DFT results

* RhSbTe4 [No. 10]: r²SCAN+rVV10 elastic tensor component C11 47.9 GPa, elastic tensor component C12 36.0 GPa, elastic tensor component C13 47.7 GPa, elastic tensor component C22 115 GPa, elastic tensor component C23 35.8 GPa, elastic tensor component C33 109 GPa
* In2VHf3C2 [No. 156]: r²SCAN elastic tensor component C11 273 GPa, elastic tensor component C12 63.3 GPa, elastic tensor component C13 62.0 GPa, elastic tensor component C33 256 GPa, elastic tensor component C44 91.5 GPa, elastic tensor component C14 2.0 GPa
* Au2Sc3La [No. 26]: r²SCAN elastic tensor component C11 123 GPa, elastic tensor component C12 62.4 GPa, elastic tensor component C13 50.4 GPa, elastic tensor component C22 102 GPa, elastic tensor component C23 60.3 GPa, elastic tensor component C33 82.3 GPa
* Ba5P5I3 [C2/m]: r²SCAN+rVV10 elastic tensor component C46 -0.4 GPa